Computed values

MACE-MPA-0 (machine-learned potential) predicts that Cs3S4Ta (space group I-42m) has an enthalpy of formation of -1.21 eV per atom.

TPSS gives ZnZr (space group Pm-3m) (remark: doubtful: it includes the strain energy of another functional's geometry) an enthalpy of formation of -0.30 eV per atom.

MACE-MPA-0 (machine-learned potential) gives Pb4Te5Zn (space group C2/m) an enthalpy of formation of -0.36 eV per atom.

SOGGA gives Al2Li2S6Si (space group Cc) (remark: doubtful: it includes the strain energy of another functional's geometry) an enthalpy of formation of -1.06 eV per atom.

HSE06 hybrid DFT predicts that Gd2O7Si2 (space group C2/m) has an enthalpy of formation of -3.31 eV per atom.

PET-OMat-S (machine-learned potential) gives MoNb4 (space group I4/m) an enthalpy of formation of -0.04 eV per atom.

GGA-PBEsol gives C8H24Cl2AuN4O8 (space group P-1) (remark: doubtful: it includes the strain energy of another functional's geometry) an enthalpy of formation of -0.18 eV per atom.

GGA-PBEsol gives Cr2CuNi (space group P4/mmm) an enthalpy of formation of 0.17 eV per atom.

r2SCAN meta-GGA predicts that Ir2MgSn2 (space group P-3m1) has an enthalpy of formation of -0.35 eV per atom.

vdW-DF-cx predicts that Br4ClIZr2 (space group Cm) (ordering with Cm symmetry, 67% of pairs unlike) (remark: doubtful: it includes the strain energy of another functional's geometry) has an enthalpy of formation of -1.76 eV per atom.

HSE06 hybrid DFT gives BaVO2H (space group P4/mmm) (remark: doubtful: it includes the strain energy of another functional's geometry) an enthalpy of formation of -2.22 eV per atom.

WC gives PtScTi (space group P-62m) (remark: doubtful: it includes the strain energy of another functional's geometry) an enthalpy of formation of -0.86 eV per atom.

vdW-DF2 predicts that CsNaP2Zn2 (space group P4mm) has an enthalpy of formation of -0.49 eV per atom.

MACE-MPA-0 (machine-learned potential) gives VMo2PtTe8 (space group P2/m) (remark: doubtful: it includes the strain energy of another functional's geometry) an enthalpy of formation of -0.19 eV per atom.

rSCAN gives HfMo2S8 (space group C2/m) (remark: doubtful: it includes the strain energy of another functional's geometry) an enthalpy of formation of -0.63 eV per atom.

PET-OMat-S (machine-learned potential) predicts that Ni2Co3In3 (space group P-62m) has an enthalpy of formation of 0.17 eV per atom.

MACE-MPA-0 (machine-learned potential) gives AsB4PSb2 (space group Amm2) an enthalpy of formation of 0.18 eV per atom.

SCAN gives AlGa4La2Li3 (space group P-4m2) (remark: doubtful: it includes the strain energy of another functional's geometry) an enthalpy of formation of -0.49 eV per atom.

rVV10 gives C4H4I2 (space group P-1) an enthalpy of formation of 0.00 eV per atom.

r2SCAN meta-GGA gives AuSi2Sr (space group Cmcm) an enthalpy of formation of -0.48 eV per atom.

r2SCAN meta-GGA gives TaRuCoAl9 (space group R3) (remark: doubtful: it includes the strain energy of another functional's geometry) an enthalpy of formation of -0.27 eV per atom.

GGA-PBEsol predicts that CrMn3S6 (space group R-3) has an enthalpy of formation of -0.68 eV per atom.

SevenNet-0 (machine-learned potential) predicts that NbO8SbSc2 (space group Cmmm) has an enthalpy of formation of -2.67 eV per atom.

r2SCAN meta-GGA gives CdMg2O4Sn (space group Pmm2) (remark: doubtful: it includes the strain energy of another functional's geometry) an enthalpy of formation of -1.78 eV per atom.

SevenNet-0 (machine-learned potential) predicts that Mg2S3Ta (space group P-3m1) has an enthalpy of formation of -1.09 eV per atom.

optB86b-vdW predicts that As2GePb (space group I-42d) (remark: doubtful: it includes the strain energy of another functional's geometry) has an enthalpy of formation of 0.12 eV per atom.

r2SCAN meta-GGA predicts that Ba4Cu (space group Fdd2) has an enthalpy of formation of 0.03 eV per atom.

RPA@r2SCAN gives PbTe (space group Cmcm) an enthalpy of formation of -0.41 eV per atom. In experiments on PbTe (cubic, Fm-3m), the formation enthalpy is -70.8 kJ/mol.

PET-MAD-S 1.6 (machine-learned potential) predicts that LaSbS (space group P4/nmm) has an enthalpy of formation of -1.85 eV per atom.

PET-OMat-S (machine-learned potential) gives Mn3ZnSeTe3 (space group P3m1) an enthalpy of formation of -0.25 eV per atom.

MS-B86bl gives Au3MgNi3Sc5 (space group Imm2) (remark: doubtful: it includes the strain energy of another functional's geometry) an enthalpy of formation of -0.63 eV per atom.

TM gives Cd3S4Sn (space group Pm) an enthalpy of formation of -0.50 eV per atom.